Simulation summary

compound  system  theory  remark  result
(101)-oriented α-cristobalite SiO2 with a single-silanol surface concentration of 4.9 × 10¹⁴ cm⁻²  B atom (bonded to 3 F, and to O of the surface) of intact adsorbed BF3, surface concentration Γ = 0.61 nm⁻²  r2SCAN ΔSCF on r2SCAN+rVV10 geometries  not checked against measurements  core-level B 1s binding-energy shift (relative to B bonded to 3 F in gaseous BF3) -2.21 eV; initial-state part of the B 1s shift (relative to B bonded to 3 F in gaseous BF3) -0.61 eV; final-state (screening) part of the B 1s shift (relative to B bonded to 3 F in gaseous BF3) -1.60 eV
zinc-blende BN  O-on-N substitution, charge +1, atom: B with 3 N at 1.53 Å and 1 O at 1.65 Å, 1.6 Å from the defect  r2SCAN ΔSCF  such values missed their lab check, which had only other elements  core-level B 1s binding-energy shift (relative to the perfect crystal) 1.66 eV; initial-state part of the B 1s shift (relative to the perfect crystal) 1.57 eV; final-state (screening) part of the B 1s shift (relative to the perfect crystal) 0.09 eV